Calculated properties

Q: What does ωB97X-D3(BJ) give for the transition state of the gas-phase protolysis Rh(hfac)(CO)2 + HCOOH → Rh(HCOO)(CO)2 + Hhfac (singlet path; Hhfac: hexafluoroacetylacetone (enol), hfac: hexafluoroacetylacetonate)?
A: The Rh-O distance (breaking bond) is 2.08 Å, the Rh-O Mayer bond order (breaking bond) is 0.14, the H-O distance (breaking bond) is 1.29 Å, the H-O Mayer bond order (breaking bond) is 0.36, the Rh-O distance (forming bond) is 2.06 Å and the Rh-O Mayer bond order (forming bond) is 0.30.